Computed values

vdW-DF2 predicts that Nb3Mo2WRu3Ni3 [P-1] (remark: doubtful: it includes the strain energy of another functional's geometry) has a formation energy of -0.03 eV per atom.

GLLB-SC predicts that HgZn2S3 [P6_3mc] has a mean electron effective mass of 0.15 electron masses.

HSE06 predicts that Rh2CdZn3 [Cmmm] has a formation energy of -0.40 eV per atom.

HSE06 predicts that AcScTeO6 [P312] (ε_[0001] = +2%, uniaxial) has a lowest optical phonon at the zone centre (negative if imaginary) of 103.8 cm⁻¹.

PBEsol gives CsCl2 [C2/m] (lattice fixed to that of CsBr2) a lowest optical phonon at the zone centre (negative if imaginary) of 21.79 cm⁻¹.

MACE-MPA-0 (machine-learned potential) predicts that Sc2MnAuC [P4/mmm] (at 4 gigapascals) (remark: not the ground state) has a lowest optical phonon at the zone centre (negative if imaginary) of 64.01 cm⁻¹.

r2SCAN+D3(BJ)-ATM predicts that InGa3P2Sb2 [P3m1] has a formation energy of -0.26 eV per atom.

G0W0+BSE predicts that LiNbO3 [P4mm] has a binding energy of the lowest direct exciton of 0.655 eV, an energy of the lowest bright exciton of 3.762 eV and a refractive index at 589 nm with excitons of 2.176. In the lab, LiNbO3 (R3c) shows a refractive index of 2.2 (average index).

r2SCAN+rVV10 gives VMoPt4 [Pmmm] a density of states within about 0.4 eV of the Fermi level of 0.620 states/eV per atom.

PBEsol gives ZnAl4As4S [R3m] (+0.8% biaxial strain in the (0001) plane) a calculated band gap of 1.30 eV.

rSCAN predicts that AlB2P2As [Imm2] has a formation energy of -0.25 eV per atom.

SCAN predicts that RuPdGa2 [Fm-3m] has a formation energy of -0.44 eV per atom.